DFT results

According to r²SCAN, an O atom (bonded to 1 In and 3 Zn; 3.53 Å from the defect) at an O vacancy (charge 0; the missing O was bonded to 2 In and 2 Zn; nearest metals In at 1.8 Å, In at 2.2 Å, Zn at 2.5 Å and Zn at 2.6 Å) in low-density amorphous InGaZnO4 (5.24 g/cm³) (remark: such values missed their lab check; a learned potential made the glass; the sign means little, as η is near 1) has a quadrupole coupling C_Q of ¹⁷O of 3.21 MHz and a field-gradient asymmetry η of 0.90.